## α-alumina in R-3c, point defect N_O, q = +2, S = 1/2, approximately C1 symmetry
r²SCAN on HSE06 geometries results
total spin population on the Al atoms: 0.02 electrons
total spin population on the N atoms: 0.70 electrons
total spin population on the O atoms: 0.28 electrons